Bi2MnCl8 (C2/m); r²SCAN+U+rVV10; site moments (Mn) 4.48 μB
F₆NaOsTl (P312); r2SCAN; site moments (Os) 1.00 μB
Br₆GaInU (P-31c); r²SCAN+U; site moments (U) 1.98 μB
BaF₈K₂Y (I-4m2); r2SCAN; site moments (F) 0.13 μB